HSE06 run on vacant O site near the boundary between non-crystalline Al₂O₃ and non-crystalline InGaZnO₄, d = 2.5 Å from interface 2 into a-InGaZnO₄, first shell 1 Ga / 2 In / 1 Zn (remark: one site in one model; a metastable level; a nearby site is lower; a lower state of another sort isn't counted; not converged with the cell's size; this method missed its lab check; includes rebonding) finished: vertical level above valence band of amorphous InGaZnO4 (charge +1 to 0) = 2.96 eV, relaxation energy after the vertical transition (charge +1 to 0) = 1.74 eV, vertical level above valence band of amorphous InGaZnO4 (charge 0 to +1) = 0.62 eV, relaxation energy after the vertical transition (charge 0 to +1) = 0.60 eV, mass-weighted displacement ΔQ between the charge states (+1/0) = 24.2 amu^½ Å
HSE06 run on interstitial O near the interface of amorphous SiO2 on amorphous InGaZnO4, 1.7 Å into the amorphous InGaZnO4 from interface 2, bonded to 1 O at charge +2, bonded to 1 Ga + 1 In + 1 Zn at charge -2 (remark: one site in one model; this method missed its lab check; includes rebonding) finished: vertical level above valence band of amorphous InGaZnO4 (charge +1 to 0) = 2.94 eV, relaxation energy after the vertical transition (charge +1 to 0) = 1.91 eV, vertical level above valence band of amorphous InGaZnO4 (charge 0 to +1) = 0.08 eV, relaxation energy after the vertical transition (charge 0 to +1) = 0.95 eV, mass-weighted displacement ΔQ between the charge states (+1/0) = 6.0 amu^½ Å
HSE06 run on vacant O site near the boundary between non-crystalline HfO₂ and non-crystalline InGaZnO₄, d = 5.1 Å from interface 1 into a-InGaZnO₄, first shell 2 Ga / 1 In / 1 Zn (remark: one site in one model; a metastable level; the glass itself may hold the carrier; this method missed its lab check; includes rebonding) finished: vertical level above valence band of amorphous InGaZnO4 (charge +1 to 0) = 3.30 eV, relaxation energy after the vertical transition (charge +1 to 0) = 1.08 eV, vertical level above valence band of amorphous InGaZnO4 (charge 0 to +1) = 1.43 eV, relaxation energy after the vertical transition (charge 0 to +1) = 0.79 eV, mass-weighted displacement ΔQ between the charge states (+1/0) = 18.7 amu^½ Å